Simulation summary

Crystal  Symmetry  System  Functional  Remark  Specific surface energy [J m⁻²]
(001)-oriented Ba₃Sn(PF₆)₈ surface  Cm, monoclinic  -  r2SCAN+rVV10  -  0.19
(100)-oriented Mg₂RhSnSbO₈ surface  C2, monoclinic  -  DFT-r2SCAN  -  0.79
NiTeO3  Pnma  (110) surface  r2SCAN+U  -  0.61
(102)-oriented LuB₂C₂ surface  P4/mbm, tetragonal  -  DFT-r2SCAN  -  1.91
(201)-oriented As₂Se₂S surface  C2/m, monoclinic  -  r2SCAN+rVV10  -  0.20
(001)-oriented Ba₅Cr₂O₇ surface  Immm, orthorhombic  -  DFT-r2SCAN  -  0.48
LiBN  Immm  (100) surface  r2SCAN+rVV10  -  0.75
(910)-oriented Zn₅O₄F₂ surface  Cm, monoclinic  -  DFT-r2SCAN  may be polar  0.68
(010)-oriented AgMg₂InS₄ surface  Cm, monoclinic  -  DFT-r2SCAN  -  0.52
Y4TaN5  I4  (001) surface  DFT-r2SCAN  -  1.12
(100)-oriented Zn₃As₂Se₆ surface  I4̄3m, cubic  -  r2SCAN+rVV10  may be polar  0.69
ThTe4  I422  (211) surface  r2SCAN+rVV10  perhaps lowered by a distortion  0.38
GdY17Ga6O36  Cm  (010) surface  DFT-r2SCAN  -  2.13
(110)-oriented MgCdTe₂ surface  I4̄2d, tetragonal  -  r2SCAN+rVV10  -  0.42
(202̄1)-oriented HgXe₃₅ surface  P6̄m2, hexagonal  -  r2SCAN+rVV10  -  0.07
(013)-oriented Tl₂WO₆ surface  P2/c, monoclinic  -  DFT-r2SCAN  -  0.53
(001)-oriented MoGaAl surface  I4₁/amd, tetragonal  -  DFT-r2SCAN  -  1.94
(0001)-oriented NaB₃N surface  P3̄m1, trigonal  -  DFT-r2SCAN  -  0.39
(111)-oriented Pt₂Ga₃Ge surface  Pn3̄m, cubic  -  DFT-r2SCAN  -  0.92
Ni8Al2P  I4/mmm  (118) surface, no spin  DFT-r2SCAN  -  2.14
(311)-oriented Ru₂GaAl surface  Fm3̄m, cubic  -  DFT-r2SCAN  -  2.55
SnTe3  P4/nmm  (001) surface  DFT-r2SCAN  -  0.10
(CO2)(TeF6)  Cmmm  (201) surface  r2SCAN+rVV10  -  0.13
(0001)-oriented Au₄In₃Sb₃ surface  P3m1, trigonal  -  DFT-r2SCAN  -  0.36
(112)-oriented Ca₅Zn₃Ge₄O₁₆ surface  P1̄, triclinic  -  DFT-r2SCAN  -  1.10
(213̄1)-oriented Pt₆AlSi₂ surface  P6̄2m, hexagonal  -  DFT-r2SCAN  -  1.49
(211)-oriented Cu₂₄Al₇As surface  Pm3̄m, cubic  -  DFT-r2SCAN  -  1.57
(110)-oriented Fe₃Ga₂ surface  C2/m, monoclinic  -  DFT-r2SCAN  -  1.71
Sc2N  R-3m  (10-17) surface  DFT-r2SCAN  -  1.48
(100)-oriented AgSe surface  Cmcm, orthorhombic  -  DFT-r2SCAN  -  0.23
(0001)-oriented Nb₃HC₂O surface  P3̄m1, trigonal  -  DFT-r2SCAN  -  0.04
(0001)-oriented Sc₂InN surface  P6₃/mmc, hexagonal  -  DFT-r2SCAN  -  1.61